Calculated properties

The etch step F2(g) → F (on a further H) + F (on the site's own Si), with the surface's Si-Si (the named bond) and Si-H parted, which frees HF (the first reaction of F2 near the Si-Si back bond of (*Si)(*SiH)2SiF) on slab of Si(110) whose top-layer atoms are each capped with one H (periodic slab with a lateral area of 1.25 nm²) was studied in r²SCAN+rVV10, where its ZPE correction to the reaction energy (separated reactants → product) equals 0.08 eV.